Formula; Space group; System; Theory; Remark; Result
InGa2AlSe6; R3; -2% uniaxial strain along [0001]; DFT-PBEsol; -; average transverse strain 0.517 %
HfZrMo2N4; P-6m2; +2% biaxial strain in the (0001) plane, other dimensions held; DFT-PBE; -; "mean nearest-neighbour distance 2.237 angstrom; smallest first-neighbour distance of hafnium 2.340 angstrom; longest Hf bond length in the first coordination shell 2.341 angstrom"
Ba2CaMoO6; Fm-3m, #225; -3% (001) biaxial strain; DFT-PBE; -; "energy difference ΔE with respect to the unstrained lattice 23.66 meV per atom; mean in-plane stress (negative in compression) -8.663 GPa"
InBNAs; P3m1; -; DFT-PBEsol; -; formation enthalpy -0.1 eV atom⁻¹
Cu9In2Sn; P-3m1, #164; -; DFT-PBEsol; -; D(E) averaged from about 0.4 eV below to about 0.4 eV above EF 0.277 states/eV per atom
ordered Na0.5Li0.5S; P63/mmc, #194; -3% (0001) biaxial strain; GW (G₀W₀@PBE); -; theoretical min. direct gap 2.180 eV
ordered K0.5Cs0.5Cl0.5I0.5; P4/mmm, #123; 1 GPa; DFT-PBEsol; -; change in cell volume -6.728 %
GaAl5N3P3; Cm, #8; +1% (001) biaxial strain; DFT-PBEsol; -; "energy difference ΔE with respect to the unstrained lattice 1.545 meV per atom; mean in-plane stress (negative in compression) 1.728 GPa"
BiCoS3; P4mm, #99; ε_[001] = -2%, uniaxial; DFT (LDA); -; theoretical bandgap 0.0 eV
BiI; P63/mmc; -; DFT (LDA); doubtful; D(E) averaged from about 0.2 eV below to about 0.2 eV above EF 1.038 states/eV per atom
Si6GeC5; P31m, #157; ε_[11-20] = +3%, uniaxial; DFT-PBE; -; volume per atom 12 Å³/atom
Ge5SiN8; I-4; -1% biaxial strain in the (001) plane; LAK; doubtful; harmonic mean of the directional hole effective masses 1.493 mₑ